{"formula": "diamond cubic Si", "sg": "Fd-3m", "case": "C on Si's site next to interstitial Cr, charge 0, Cs symmetry", "xc": "DFT (r2SCAN)", "remark": "further local modes may be missing", "average C–Si bond length (3 bonds of the defect C, 64-site supercell, single k-point) [Å]": 1.945, "total spin magnetic moment [Bohr magnetons]": 4}